First-principles data

At the r2SCAN+U level, CuPdPt2O4 [P2/m, monoclinic] shows a density of 10.55 g/cc, a formation energy ΔEcp relative to the most competing phases of 21 meV atom⁻¹ and a density of states at the Fermi level of 0.22 per eV per atom. According to r2SCAN, Zr6S [F222, orthorhombic] has a bulk modulus K of 102 GPa. According to MPB, on r2SCAN with the gap of HSE06, LiAgSb2Se4 [P21/m, monoclinic] has a minimum waveguide pitch (two guides, λ = 1550 nm) of 1048 nm. According to r2SCAN+rVV10, Y3SbTe6 [C2/m, monoclinic] has a total magnetic moment per atom of 0.0 μ_B/atom. At the r2SCAN+rVV10 level, HgIn2Te2 (0 1 2) [P21/m, monoclinic] shows an electron work function of 4.5 eV. According to r2SCAN+U, Cs4Cu6O5 [P-62c, hexagonal] has a bulk modulus K of 24 GPa. At the r2SCAN level, YSbSe3 [Pnma] shows a computed band gap of 1.5 eV. According to HSE06, PbGeTe2 [R3m, rhombohedral] has a computed minimum vertical gap between the valence and conduction bands of 1.24 eV.